Calculated properties

crystal, space group, system, theory, remark, result
strontium tin oxide (SrSnO3), R-3, lattice fixed to that of CdSnO3, PBEsol, -, hole mass (harmonic mean over directions) 2.125 m_e
cadmium mercury zinc sulfide (CdHgZn2S4), Cm, "-3% (100) biaxial strain, out-of-plane dimension fixed", PBE, -, hole mass (harmonic mean over directions) 0.313 m_e
Ga5AlAs6, Pm, -, LDA, -, hole mass (harmonic mean over directions) 0.094 m_e
Sr2BiTaO6, Pmm2, at 2 GPa, r2SCAN, doubtful, hole mass (harmonic mean over directions) 1.128 m_e
barium zirconium oxide (BaZrO3), I4/m, -, PBE, -, hole mass (harmonic mean over directions) 2.385 m_e
Ag3SBr, R3, -, r2SCAN, doubtful, hole mass (harmonic mean over directions) 2.164 m_e
lithium silver gallium sulfide (LiAgGa2S4), I-42m, "+2.4% (001) biaxial strain, out-of-plane dimension fixed", PBEsol, doubtful, hole mass (harmonic mean over directions) 0.593 m_e; energy relative to the unstrained cell 8.943 meV/atom
GaLi5N2Te, P4/mmm, -, rSCAN, -, hole mass (harmonic mean over directions) 0.610 m_e
aluminum indium nitride (Al2InN3), P-3m1, "+2% (0001) biaxial strain, out-of-plane dimension fixed", LDA, -, hole mass (harmonic mean over directions) 0.782 m_e
ordered Cd0.5Mg0.5Te, P3m1, -, PBEsol, -, hole mass (harmonic mean over directions) 0.293 m_e
Sn2SSe3, P-3m1, -, GLLB-SC, -, hole mass (harmonic mean over directions) 0.600 m_e
BrMg2P, P-6m2, under +1.5% shear between [1-100] and [11-20], GLLB-SC, -, hole mass (harmonic mean over directions) 0.773 m_e